Simulation summary

HfTi₃Ga₄Sb₄ (No. 107) by HSE -> formation energy -0.35 eV/atom
Co2Ni3Ag (P4/mmm) by MACE-MPA-0 (machine-learned potential) -> highest zone-centre vibration of the computed cell 252.1 cm⁻¹
Pt₂IrCu₃ (No. 123) by GGA-PBEsol -> density of states within about 0.2 eV of the Fermi level 1.220 states/eV per atom, shear modulus (Hill average) 74.47 GPa, Young's modulus (Hill average) 202.4 GPa, elastic constant C11 371.5 GPa, elastic constant C12 171.8 GPa, elastic constant C13 207.4 GPa
Ba2TlVO6 (Fm-3m) by HSE -> computed band gap 2.60 eV